1. ScPtAuCu [Pmmm, orthorhombic], +2.25% biaxial strain in the (001) plane, other dimensions held: PBEsol+SOC density of states within about 0.2 eV of the Fermi energy 0.722 states/eV per atom, Fermi-surface average of v$_{F}$ 3.340 10⁵ m/s
2. ScPt$_{2}$Cu [P4/mmm, tetragonal]: PBEsol density of states within about 0.2 eV of the Fermi energy 0.173 states/eV per atom, Fermi-surface average of v$_{F}$ 5.149 10⁵ m/s
3. ordered Be$_{2}$Hf$_{0.25}$Zr$_{0.75}$ [Fmmm, orthorhombic]: r2SCAN formation energy -0.19 eV per atom
4. Hf$_{5}$Ga$_{4}$ [P6$_{3}$/mcm, hexagonal]: MACE-MPA-0 (machine-learned potential) compression modulus 111 GPa
5. Mn$_{4}$CoPdNi$_{2}$ [Cmmm, orthorhombic], at 10 GPa: PBEsol density of states within about 0.2 eV of the Fermi energy 1.505 states/eV per atom, DOS spin polarization near E$_{F}$ 8.11 %, highest spin moment of any atom 0.147 μB
6. SrPdAgAsSb [P4/nmm, tetragonal]: PBEsol density of states within about 0.2 eV of the Fermi energy 0.392 states/eV per atom
7. RbPbIBr2 [Cmc21]: AM05 (remark: doubtful) harmonic mean of the directional hole effective masses 0.827 m₀
8. γ-TeO$_{2}$: SG4 conduction-band effective mass 0.59 m₀